DFT results

1. MoOF2 in Immm, #71: r²SCAN+U+rVV10 second-order elastic constant C44 5.4 GPa, second-order elastic constant C55 14.9 GPa, second-order elastic constant C66 41.0 GPa
2. K3Pb2NpS6 in C2/m, #12: r²SCAN+rVV10 minimum neptunium–sulfur bond distance d_min 2.62 Å, minimum lead–sulfur bond distance d_min 2.94 Å, minimum potassium–sulfur bond distance d_min 3.11 Å
3. CaPd5In2 in Immm, #71: r2SCAN meta-GGA minimum palladium–indium bond distance d_min 2.66 Å, minimum calcium–palladium bond distance d_min 2.89 Å
4. Y3IrIn3Ge2 in P-62m, #189: r2SCAN meta-GGA rigidity modulus 59.8 GPa, Young's modulus E 148 GPa, Poisson's ratio (μ) 0.23, mass per unit volume 7.96 g/cm3, K 92.1 GPa, elastic anisotropy index Aᵁ 0.16
5. CsCaUBr6 in P-31c: r²SCAN+U absolute difference between majority- and minority-spin VBM energies 2.59 eV, fully spin-polarised energy range at the bottom of the conduction band 0.51 eV
6. C36H28N2NiO2 in P-1, #2: HSE06 hybrid DFT calculated bandgap 2.66 eV
7. SmCoSb3 in Pbcm: r2SCAN meta-GGA samarium 5d density of states at the Fermi energy per eV per samarium atom 0.32, cobalt 3d density of states at the Fermi energy per eV per cobalt atom 0.86, antimony 5s density of states at the Fermi energy per eV per antimony atom 0.034, antimony 5p density of states at the Fermi energy per eV per antimony atom 0.26
8. TiPdPtIn in F-43m, #216: r2SCAN meta-GGA titanium 3d density of states at the Fermi energy per eV per titanium atom 1.67, palladium 4d density of states at the Fermi energy per eV per palladium atom 0.43, platinum 5d density of states at the Fermi energy per eV per platinum atom 0.39, indium 5s density of states at the Fermi energy per eV per indium atom 0.035, indium 5p density of states at the Fermi energy per eV per indium atom 0.39
9. RhV3O9 in C2/c, #15: r2SCAN meta-GGA second-order elastic constant C46 4.8 GPa
10. Ba3NiOs2O9 in P-3m1, #164: r²SCAN+U electron DOS effective mass 9.0 m_e, effective density of states for electrons at T = 300 K 6.8e+20 cm⁻³, energy separation to the next conduction band of the same spin 0.00 eV, mh* 3.3 m_e, density of states effective mass of holes 10 m_e, effective density of states in the valence band at 300 K 8.3e+20 cm⁻³
11. Sr3Pt2Bi3 in Cmcm, #63: r²SCAN+rVV10 minimum platinum–bismuth bond distance d_min 2.76 Å, minimum strontium–platinum bond distance d_min 3.28 Å, minimum strontium–bismuth bond distance d_min 3.34 Å
12. MnAu4Bi in P4/mmm: r2SCAN meta-GGA formation energy -0.08 eV/atom